First-principles data

rock-salt MgO with 1 Be for Mg in 16 formula units ((001) film at +2% biaxial strain, space group Cm, pseudocubic axes a ≤ b, single domain at 0 K and fixed strain) was studied in DFT-LDA (remark: the same calculation in r2SCAN+rVV10 missed its lab check; r2SCAN+rVV10 misses the rise in permittivity seen in real (Be,Mg)O films), where its ⟨ε$_{s}$⟩ equals 10.8, its out-of-plane ε(0) equals 8.78, its static k-value in the a direction equals 11.8, its static permittivity ε$_{b}$ equals 11.8 and its static relative permittivity along the c axis equals 8.79.
La-doped tetragonal (P42/nmc) ZrO$_{2}$ with La on 12.5% of cation sites and compensating vacancies on 3.12% of O sites (film constrained in plane to the (111) net of the polar phase, biaxially strained by -2%, own lowest-energy orientation, alloy modeled by one Zr$_{28}$La$_{4}$O$_{62}$ SQS) was studied in r²SCAN+rVV10 (remark: this method missed its lab check; the tetragonal cell is distorted, and is tetragonal only on average), where its mean static dielectric constant at fixed strain equals 34.1, its static relative permittivity perpendicular to the film plane, strain held fixed, 4-fold axis inclined about 55° to the normal equals 40.6, its smallest principal static relative permittivity, strain-clamped equals 22.6, its intermediate principal static dielectric constant (strain-clamped) equals 31.3 and its largest eigenvalue of the static dielectric tensor at fixed strain equals 48.6.
Within r²SCAN+rVV10, In-doped tetragonal (P42/nmc) ZrO$_{2}$ with In on 6.25% of cation sites and compensating vacancies on 1.56% of O sites (film constrained in plane to the (001) net of the polar phase, biaxially strained by 0%, own lowest-energy orientation, alloy modeled by one Zr$_{30}$In$_{2}$O$_{63}$ SQS) (remark: this method missed its lab check) is found to have a mean static dielectric constant at fixed strain of 50.6, a clamped out-of-plane static dielectric constant with the c axis lying in the film plane of 68.3, a smallest principal static relative permittivity, strain-clamped of 18.8, an intermediate principal static dielectric constant (strain-clamped) of 61.5 and a largest eigenvalue of the static dielectric tensor at fixed strain of 71.4.
anatase TiO$_{2}$:B (2 B replacing Ti, 1 O vacancy, 12-formula-unit cell) (lowest-energy configuration found, relaxed to zero stress, space group P1, parent anatase axes with a ≤ b, single domain at 0 K and constant strain) was studied in r²SCAN+rVV10 with PBEsol's Born charges and ε∞ (remark: this method missed its lab check), where its ⟨ε$_{s}$⟩ equals 29.7, its static k-value in the a direction equals 34.1, its static permittivity ε$_{b}$ equals 34.7 and its static relative permittivity along the c axis equals 20.4.
Ti-doped monoclinic ZrO$_{2}$ (P21/c) with 6.25% of cation sites substituted (0 GPa, Zr$_{30}$Ti$_{2}$O$_{64}$ quasirandom supercell, single configuration) was studied in DFT (r2SCAN), where its mean static dielectric constant at fixed strain equals 21.4, its smallest principal static relative permittivity, strain-clamped equals 17.1, its intermediate principal static dielectric constant (strain-clamped) equals 22.4 and its largest eigenvalue of the static dielectric tensor at fixed strain equals 24.8.
Within DFT (PBEsol), Pca2₁ Hf$_{0.5}$Zr$_{0.5}$O$_{2}$ with 25% Ce on the cation sites (0 GPa, Hf$_{12}$Zr$_{12}$Ce$_{8}$O$_{64}$ quasirandom supercell, single configuration) is found to have a mean static dielectric constant at fixed strain of 31.4, a static dielectric constant along the long a axis at fixed strain of 25.7, a static dielectric constant along b at fixed strain of 31.3 and an ε$_{cc}$(0) at fixed strain, c being the polar axis of 37.1.
O-deficient, Ba-doped monoclinic ZrO$_{2}$ (P21/c), 6.25% of cation sites holding Ba and 3.12% of O sites empty for charge neutrality (film constrained in plane to the (111) net of the polar phase, biaxially strained by 0%, own lowest-energy orientation, alloy modeled by one Zr$_{30}$Ba$_{2}$O$_{62}$ SQS) was studied in DFT-LDA (remark: not checked against measurements; the monoclinic phase is strongly distorted), where its mean static dielectric constant at fixed strain equals 21.6, its static κ normal to the film at fixed strain, with the long axis about 55° and the 2-fold axis about 55° off the film normal and the normal in the obtuse angle equals 23.3, its mean electronic dielectric constant equals 5.46, its smallest principal static relative permittivity, strain-clamped equals 20.2, its intermediate principal static dielectric constant (strain-clamped) equals 20.8 and its largest eigenvalue of the static dielectric tensor at fixed strain equals 23.6.
Within r²SCAN+rVV10 with PBEsol's Born charges and ε∞, rutile TiO2 with 1 Bi for Ti and 1 interstitial H in 8 formula units (lowest arrangement found, stress-free, space group P1, the ideal rutile cell's axes a ≤ b, single domain at 0 K and fixed strain) (remark: this method missed its lab check; the cell is polar, so this may be a frozen ferroelectric's response; undoped rutile TiO2 comes out much too soft) is found to have a ⟨ε$_{s}$⟩ of 59.5, a static k-value in the a direction of 50.7, a static permittivity ε$_{b}$ of 56.0 and a static relative permittivity along the c axis of 71.6.
Within DFT-LDA, TiO$_{2}$ in its rutile form ((100) film strained 25% of the way to the lattice of MoO2, space group Pnnm, the ideal rutile cell's axes, single domain at 0 K and fixed strain) (remark: the same calculation in r2SCAN+rVV10 missed its lab check; undoped rutile TiO2 comes out much too soft) is found to have a ⟨ε$_{s}$⟩ of 199, an out-of-plane ε(0) of 156, a static k-value in the a direction of 156, a static permittivity ε$_{b}$ of 194 and a static relative permittivity along the c axis of 249.
Within DFT (PBEsol), anatase TiO2 with 2 Al for Ti and 1 O vacancy in 8 formula units (lowest arrangement found, (101) film at 0% biaxial strain, space group P-1, the ideal anatase cell's axes, single domain at 0 K and fixed strain) (remark: the same calculation in r2SCAN+rVV10 missed its lab check; the anatase cell is partly reconstructed; for one orientation of the dopants) is found to have a ⟨ε$_{s}$⟩ of 19.4, an out-of-plane ε(0) of 15.6, a static k-value in the a direction of 16.2, a static permittivity ε$_{b}$ of 23.1 and a static relative permittivity along the c axis of 19.0.
m-phase HfO$_{2}$ (P21/c) containing silicon at 3.12% and titanium at 3.12% of all cations (0 GPa, Hf$_{30}$SiTiO$_{64}$ quasirandom supercell, single configuration) was studied in r²SCAN+rVV10, where its mean static dielectric constant at fixed strain equals 17.9, its smallest principal static relative permittivity, strain-clamped equals 14.8, its intermediate principal static dielectric constant (strain-clamped) equals 18.3 and its largest eigenvalue of the static dielectric tensor at fixed strain equals 20.6.
Within r²SCAN+rVV10 with PBEsol's Born charges and ε∞, an anatase TiO$_{2}$ supercell of 16 formula units with 1 Ti replaced by La and 1 H added interstitially (lowest arrangement found, stress-free, space group Pm, the ideal anatase cell's axes a ≤ b, single domain at 0 K and fixed strain) (remark: this method missed its lab check) is found to have a ⟨ε$_{s}$⟩ of 39.9, a static k-value in the a direction of 42.9, a static permittivity ε$_{b}$ of 50.5 and a static relative permittivity along the c axis of 26.4.